Compound  Space group  System  Functional  Remark  S K-edge XANES first-peak cross section (BSE) [Mb]
trigonal Cd$_2$SeS  P3m1  -  the Bethe-Salpeter equation for an X-ray absorption spectrum (on r2SCAN's bands)  -  0.32
Na2Pb3S4  C2/m  -  the Bethe-Salpeter equation for an X-ray absorption spectrum (on r2SCAN's bands)  -  0.24
triclinic RbAuS$_2$O$_8$  P$\bar{1}$  -  the Bethe-Salpeter equation for an X-ray absorption spectrum (on r2SCAN's bands)  -  0.86
Cu2GaAlS4  I-4  -  the Bethe-Salpeter equation for an X-ray absorption spectrum (on r2SCAN's bands)  -  0.21
monoclinic BaS$_2$  C2/c  -  the Bethe-Salpeter equation for an X-ray absorption spectrum (on r2SCAN's bands)  -  0.32
rhombohedral Al$_2$Zn$_3$SeS$_5$  R3  -  the Bethe-Salpeter equation for an X-ray absorption spectrum (on r2SCAN's bands)  at one of S's 3 sites  0.27
orthorhombic Tm$_2$S$_3$  Pnma  -  the Bethe-Salpeter equation for an X-ray absorption spectrum (on r2SCAN's bands)  at one of S's 3 sites  0.20
CuAlSnS4  Imma  element: S, site: S2  the Bethe-Salpeter equation for an X-ray absorption spectrum (on r2SCAN's bands)  at one of S's 2 sites  0.19